DFT results

Compound & Symmetry & Case & Theory & Result \\
\hline
Zn$_2$SSe & P3m1 & -0.5% (0001) biaxial strain & GGA-PBEsol & lowest optical phonon at the zone centre (negative if imaginary) 59.28 cm⁻¹; mean lattice thermal conductivity at 300 K 17.37 W/(m K); lattice thermal conductivity across the c axis at 300 K 17.72 W/(m K); lattice thermal conductivity along the c axis at 300 K 16.66 W/(m K); mean lattice thermal conductivity at 300 K with a single isotope of each element 18.21 W/(m K) \\
ScGaCu$_2$Te$_4$ & I$\bar{4}$ & - & GW (G0W0 from r²SCAN) & calculated smallest direct gap 1.614 eV \\
CdPtW & P4/nmm & -3% (001) biaxial strain & HSE & density of states within about 0.2 eV of the Fermi level 0.330 states/eV per atom; energy relative to the unstrained cell 45.16 meV/atom; mean in-plane stress, positive in tension -14.04 GPa \\
Al$_5$P$_3$Sb$_2$ & R3m & - & r²SCAN & volume 23.9 Å³ per atom \\